Within optB88-vdW, rhombohedral Ba₂NF (space group R-3m) (+1.6% biaxial strain in the (0001) plane) is found to have a volume per atom of 23.2 A^3/atom. tetragonal HfZr₅Rh₄Cu₂ (space group I4mm) (+1.5% biaxial strain in the (110) plane) was studied in r2SCAN, where its volume per atom equals 17.6 A^3/atom.